Formula & Case & Theory & Remark & Result \\
\hline
clean Ti(0001) & ordered monolayer of the amine C18H39N (R-NH2 → RNH2*, R = octadecyl), coverage 3.85 molecules nm⁻², 2 per surface cell & rev-vdW-DF2 & this kind of calculation missed its lab check; r2SCAN+rVV10's magnetism here may be an artefact; without spin, though the layer may be magnetic & adlayer thickness from the outermost atom of the uncoated surface to that of the adsorbates, disregarding hydrogen 17.6 angstrom \\
bare monoclinic ZrO2(-111) & surface Zr atom (bonded to 6 O and H; 1.1 Å below the adsorbate-free surface's top heavy atom) beside intact adsorbed SiH2(NEt2)2, coverage 0.75 per nm² & HSE06 ΔSCF on r²SCAN+rVV10 geometries & its lab check passed, but had no case like this; its calibration, in a metal, may not carry over; less sure for a transition metal in a compound & BE(Zr 3d5/2) relative to E_vac of the surface prior to adsorption (single-line experimental calibration) 186.85 eV \\